SiGe7 [#215]
functional: DFT (PBEsol)
shear modulus (Hill average): 50.09 GPa
Young's modulus (Hill average): 121.9 GPa
energy of mixing from Si and Ge in the Fd-3m structure: 8.166 meV/atom
Poisson's ratio (Hill average): 0.217
Vickers hardness (empirical estimate): 7.563 GPa
longitudinal speed of sound in a polycrystal: 5.302 km/s